Calculated properties

MnSb2Se4 (C2/m) / r²SCAN+rVV10 / electron effective mass along the b axis: 0.19 m_e / electron effective mass me* at 7° to [101]: 0.49 m_e / electron effective mass me* at 3° to [10−1]: 1.0 m_e
RbTl3In2Br6 (C2/m) / r²SCAN+rVV10 / electron m* at 15° relative to the c axis: 0.38 m_e / electron effective mass along the b axis: 0.43 m_e / effective mass of electrons at an angle of 15° to the normal of the (100) plane: 0.45 m_e
Ta3TeI3Br4 (P3m1) / r²SCAN+rVV10 / in-plane (ab) electron effective mass: 5.0 m_e / electron effective mass along [001]: 0.88 m_e
KInPu2Cl8 (P2/m) / r²SCAN+rVV10 / effective mass of electrons normal to the (100) plane: 9.8 m_e / electron effective mass along the b axis: 11 m_e